Simulation summary

| compound | symmetry | system | theory | wavenumber below which modes carry 50% of the heat in a polycrystal with 100 nm grains [cm-1] | wavenumber below which modes carry 90% of the heat in a polycrystal with 100 nm grains [cm-1] |
|---|---|---|---|---|---|
| β-ZrNCl | - | at 600 K | r²SCAN+rVV10 | 104 | 238 |
| CuCoO₂ delafossite | - | at 300 K | r²SCAN+U | 204 | 335 |
| FeAsTe | P21/c | at 600 K | r²SCAN | 86 | 170 |
| tetragonal HoOCl | P4/nmm | at 300 K | r²SCAN | 107 | 447 |
| orthorhombic MnVSbO₆ | Pbcn | at 300 K | r²SCAN+U | 98 | 247 |
| green phase BaDy₂CuO₅ | - | at 600 K | r²SCAN | 56 | 186 |
| monoclinic Sb₂AsSe₂ | C2/m | at 300 K | r²SCAN+rVV10 | 40 | 93 |
| BaAl4As2O12 | I4/m | at 300 K | r²SCAN | 134 | 351 |
| Zn2GaV3O8 | R-3 | at 300 K | r²SCAN+U | 102 | 237 |
| monoclinic NaNd₂RuO₆ | P2₁/c | at 600 K | r²SCAN | 56 | 271 |
| jeppeite (K2Ti6O13) | C2/m | at 600 K | r²SCAN | 89 | 371 |
| trigonal Sr₃TeSe₂ | P-3m1 | at 300 K | r²SCAN+rVV10 | 77 | 122 |
| brownmillerite-type Sr₂MnAlO₅ | - | at 600 K | r²SCAN+U | 116 | 528 |
| rhombohedral NiFeO₃ | R3 | at 300 K | r²SCAN+U | 111 | 227 |
| trigonal SrVSeO₆ | P-31c | at 300 K | r²SCAN | 74 | 188 |
| trigonal CaGeSeO₆ | P-31c | at 600 K | r²SCAN | 110 | 305 |